Ta at the (11-24)[1-100] symmetric tilt grain boundary in hcp Ru, one solute atom per 0.65 nm² by r2SCAN (remark: not checked against measurements; the host has moments that may be an artifact) → segregation energy to the free surface, referenced to a substitutional solute in bulk Ru, without solute migration to another surface site after cleavage (negative favours segregation) -0.34 eV